Simulation summary

Si, Se_Si–Te_Si pair, charge +1, spin 1/2, about C3v symmetry, nucleus: Si with 4 Si at 2.36 Å, 5.81 Å from the atom with the most spin, mean of 6 alike by DFT-HSE06 (remark: probably depends on the cell's size; sensitive to the k-mesh; the isotropic part lacks core polarization) -> ²⁹Si HFC A_xx (principal value of smallest magnitude) -16.6 MHz, middle principal silicon-29 HFC value by magnitude -16.8 MHz, silicon-29 hyperfine interaction along the principal axis of strongest coupling -18.0 MHz
diffusion of the interstitial H in bulk NiSi2 by DFT-r2SCAN (remark: this method missed its lab check) -> barrier to migration 0.28 eV
reconstructed clean m-HfO2(001) surface, subsequently with S substituted for O at 8.5 nm⁻², recoil ejection of HfS from the surface, kick along the outward normal to the group HfS as a whole with ligands that it shared with its neighbours, which has 2 Hf-O, 3 Hf-S and 1 S-Hf bonds to the surface and whose Hf lies 1.38 Å below the highest atom, 1.06 nm² cell at 0 K, one trajectory after a recoil of 15.58 eV, the departing fragment being the kicked atoms with any ligands that hung on them, less any that have broken away by r2SCAN molecular dynamics -> normal-component kinetic energy of the leaving fragment at 14.91 fs 13.72 eV, normal-component kinetic energy of the leaving fragment at 30.39 fs 11.19 eV, normal-component kinetic energy of the leaving fragment at 47 fs 9.52 eV, normal-component kinetic energy of the leaving fragment at 61.85 fs 8.32 eV, normal-component kinetic energy of the leaving fragment at 82.85 fs 6.61 eV, normal-component kinetic energy of the leaving fragment at 103.84 fs 5.13 eV
InP (indium phosphide), Si_P, charge 0, spin 1/2, about Cs symmetry, nucleus: P with 4 In at 2.56 to 2.57 Å, 4.2 Å from the atom with the most spin, mean of 2 alike by DD-PBE0 on HSE06 geometries (remark: sensitive to the k-mesh; the isotropic part lacks core polarization) -> isotropic ³¹P hyperfine coupling constant 13.0 MHz, ³¹P anisotropic hyperfine coupling constant b (A∥ = a + 2b) 20.3 MHz
dissociation of adsorbed HCHO into adsorbed HCO and H on Cl-precovered Ir(111) (7.8 Cl atoms per nm²), 1.03 nm² cell by harmonic transition-state theory on rev-vdW-DF2 (remark: this method missed its lab check on clean surfaces' barriers; the layer rearranges into a higher form than its reference, and a lower one may exist; the search may have missed a lower arrangement of the layer) -> log10 of the backward rate constant in site⁻¹ s⁻¹ at 300 °C and unit coverages 6.6
4H-SiC [#186], F_C–Sc_Si pair, 4H polytype, charge +1, spin 1/2, on the hexagonal site of C and the quasi-cubic site of Si, about Cs symmetry, nucleus: Si with 3 C at 1.85 to 1.86 Å, with the most spin by r2SCAN on HSE06 geometries (remark: the isotropic part lacks core polarization) -> isotropic hyperfine constant a(²⁹Si) -247 MHz, axial spin-dipolar term b of the ²⁹Si A-tensor (A∥ = a_iso + 2b) -59.5 MHz
amorphous mixed oxide of indium, gallium and zinc in the atomic proportions 2:3:1, O atom (bonded to 1 In and 2 Ga; 3.07 Å from the defect) at interstitial H (charge +1; as a hydroxyl; nearest metals Ga at 2.5 Å, In at 2.7 Å, In at 2.9 Å, Zn at 3.1 Å and Ga at 3.1 Å) by DFT-r2SCAN (remark: not checked against measurements; a learned potential made the glass; without the cell's charged background, about 0.2 eV higher per unit of positive charge; with the core hole its sign may differ) -> initial-state ΔBE(O 1s) vs. the O mean in the defect-free film 0.26 eV, O 1s binding energy shift in the initial-state approximation, relative to the same atom without the defect -0.01 eV
transition state of the gas-phase silylation Cu(iPr-amd) + SiHCl3 → Cu(SiCl3) + HiPr-amd, singlet path; HiPr-amd: N,N'-diisopropylacetamidine, iPr-amd: N,N'-diisopropylacetamidinate by ωB97X-D3(BJ) -> unsigned imaginary frequency ν_i 787 cm-1, Cu–Cl bond length (additional bond between the reactants) 2.22 Å, bond order (Mayer) of the additional Cu···Cl bonding interaction between the reactants 0.55, sum of Hirshfeld atomic charges Σq over the fragment from reactant 1 0.11 e
a free-standing (011) film of 8 cation layers cut from polar orthorhombic (Pca21) ZrO2, polar axis c, at -1.5% biaxial strain, bare by HSE06 on r2SCAN+rVV10 geometries (remark: not checked against measurements; includes the effect of the field from its faces' net charge; it may have no barrier to the lower form; only metastable) -> (E_slab − N·E_bulk)/(2A), with E_bulk at the same strain as the slab 1.716 J/m², excess energy over the strain-free bulk monoclinic polymorph (P21/c) 568.9 meV per cation
one He atom on free-standing graphene with a four-atom hole (one C and its three neighbours), at the transition state for passing through by r2SCAN+rVV10 -> sheet deformation energy 0.01 eV
adsorbate-free Si0.5Ge0.5(100) with p(2×2) dimer buckling, one impact of a neutral 50 eV Ar atom, incident along the normal, aimed at a point 0.1 Å from the middle of the widest gap between the top atoms, on a line that passes 0.51 Å from Ge 2.9 Å below the top and 1.52 Å from Ge 4.3 Å below the top, slab at 0 K, depths below the host's highest atom, negative above it by r2SCAN molecular dynamics (remark: one trajectory, not a mean) -> increase in potential energy at t = 0.8 fs -0.03 eV, increase in potential energy at t = 5 fs 0.02 eV, increase in potential energy at t = 9.2 fs 0.31 eV, increase in potential energy at t = 13.4 fs 1.41 eV, increase in potential energy at t = 17.7 fs 4.62 eV, increase in potential energy at t = 22.2 fs 11.69 eV
wurtzite InN [P63mc], Ti on In's site, charge +1, no free-carrier scattering, averaged over directions by HSE06 (partly with r2SCAN force constants) + T-matrix and Boltzmann transport (remark: the same calculation in r2SCAN missed its lab check on dopants that give free carriers; the defect's scattering is probably a little low; from a small supercell, whose images affect the defect strongly) -> critical defect concentration for a 10% drop in κ_L at 300 K 6.6e+18 per cm³, critical defect concentration for a 50% drop in κ_L at 300 K 1.5e+20 per cm³
β-Si3N4 [#176], Sc_Si, charge 0, spin 1/2, about Cs symmetry, nucleus: Sc with 4 N at 1.97 to 2.06 Å, part of the defect, 2.06 Å from the atom with the most spin by r2SCAN on HSE06 geometries -> Voronoi spin population of the atom -0.008 electrons
hydroxylated, reconstructed SrO-terminated (001) surface of tetragonal SrTiO3, with OH bridging two Sr and lattice OH, after adsorbing 3.3 HCl per nm², 1.21 nm² cell by r2SCAN+rVV10 (remark: a rebuilt layer, which a real surface needn't reach) -> mean net atomic charge (Bader) of added H with 1 O neighbors 0.62 e, d_H-O (avg.), added H bound to 1 O 0.973 Å
hydroxylated (0001) surface of hexagonal La2O3 with 10.0 OH groups per nm², surface O atom (bonded to 2 La, and to Zr of the adsorbate; 0.2 Å below the adsorbate-free surface's top heavy atom; one of 2 alike) beside the adsorbed product of the step O-H* + O-Zr(NEtMe)3* → (O)2Zr(NEtMe)2* + HNEtMe (earlier: Zr(NEtMe)4 binds at O-H and loses NEtMe as HNEtMe), coverage 0.83 per nm² by PBEsol ΔSCF on r2SCAN+rVV10 geometries (remark: its lab check passed, but had no case like this; one of several forms of this termination; the surface is metastable, as it has a lower form; the product may have lower forms; a little less sure, as it converged slowly) -> O 1s core ionization energy (relative to the vacuum level of the surface with no adsorbate, calibrated using one experimental peak) 532.62 eV
the reaction HCOOH* → HCO* + OH* on Ru(10-15) precovered with 2.4 Me-amd per nm², 1.69 nm² cell, Me-amd: N,N'-dimethylacetamidinate by RPBE//rev-vdW-DF2 (remark: any barrier to entering the layer is left out) -> transition-state energy relative to the gas-phase reactant 0.84 eV
initially bare Ge(100), with buckled dimers (p(2×2)), then modified (added Cl: 3.1 per nm²), recoil ejection of GeCl from the surface, kick along the outward normal to the group GeCl as a whole, which has 3 Ge-Ge bonds to the surface and whose Ge lies 2.03 Å below the highest atom, 1.28 nm² cell at 0 K, one trajectory after a recoil of 6.1 eV by r2SCAN molecular dynamics -> force pulling the GeCl fragment back toward the surface at 16.24 fs 2.65 eV/Å, force pulling the GeCl fragment back toward the surface at 33.82 fs 3.37 eV/Å, force pulling the GeCl fragment back toward the surface at 57.56 fs 1.52 eV/Å, force pulling the GeCl fragment back toward the surface at 82.61 fs 1.04 eV/Å, force pulling the GeCl fragment back toward the surface at 109.41 fs 0.91 eV/Å, force pulling the GeCl fragment back toward the surface at 145.13 fs 0.80 eV/Å
amorphous mixed oxide of indium, gallium and zinc in the atomic proportions 1:3:2, O atom (bonded to 1 In, 1 Ga and 1 Zn at 1.86 to 2.13 Å), defect-free, quenched sample 6 by r2SCAN with semicore states (remark: such values missed their lab check; a learned potential made the glass; the sign means little, as η is near 1) -> C_Q(¹⁷O) 4.38 MHz
gas-phase ion-pair formation e⁻ + SiCl3(OiPr) → SiCl3⁻ + OiPr⁺ (rearranged) + e⁻ by CCSD(T)//ωB97X-D3(BJ) (remark: not checked against measurements) -> 0 K thermochemical limit for the reaction 7.98 eV
La-doped, O-deficient Pca2_1 HfO2 with La on 6.25% of cation sites and O vacancies on 1.56% (charge-compensating) plus 1.56% (uncompensated) of the O sites, stress-free, one quasi-random Hf30La2O62 cell, uniform polarization reversal with oxygen crossing the cation planes, through Pbcm by DFT-r2SCAN (remark: not checked against measurements; an electronic state is unsure; a structure wasn't relaxed in its final electronic state; sensitive to the k-mesh or electronic state) -> ferroelectric switching barrier 145.9 meV per formula unit, E_reversed − E_initial (dopants fixed in place) -0.3 meV per formula unit
Q³ α-cristobalite SiO2(101) surface (4.9 SiOH nm⁻²), band of the O-H stretch of OH bonded to Hf and Si (one mode per cell) at the reacting site after the step Hf-O-H* + SiMe3(NMe2) → Hf-O-SiMe3* + HNMe2 (earlier: HfCl4 binds at O-H and loses Cl as HCl, then H2O replaces the grafted group's Cl with OH, releasing HCl (three times)), 1.6 nm² cell by DFT-PBEsol (remark: such values missed their lab check in r2SCAN+rVV10; another conformer than in r2SCAN+rVV10; the product may have lower forms) -> ω_harm 3545 cm-1
LuAlSi (lutetium aluminum silicide) [#63] by LAK (remark: not checked against measurements) -> a-axis ρ₀λ figure of merit in the constant-mean-free-path approximation 12.4 ×10⁻¹⁶ Ω m², b-axis ρ₀λ figure of merit in the constant-mean-free-path approximation 30.4 ×10⁻¹⁶ Ω m², product of bulk resistivity and electron mean free path for current along c, with constant mean free path 20.6 ×10⁻¹⁶ Ω m², product of bulk resistivity and electron mean free path, averaged over current directions, with constant mean free path 18.5 ×10⁻¹⁶ Ω m²
an intermediate of the gas-phase ligand exchange Nb(CH3O)5 + SiH3N(CH3)2 → Nb(N(CH3)2)(CH3O)4 + SiH3OCH3, singlet, with both the old and the new bonds by ωB97X-D3(BJ) -> entropy relative to the separated reactants at 298 K and 1 bar -223.9 J/(mol K), sum of Hirshfeld atomic charges Σq over the fragment from reactant 1 0.07 e
HfC (hafnium carbide) [#225], vacancy-mediated Au diffusion, on C's site, paired with a vacancy of C by DFT-r2SCAN (remark: this method missed its lab check) -> activation energy for diffusion with a frozen-in vacancy concentration 3.90 eV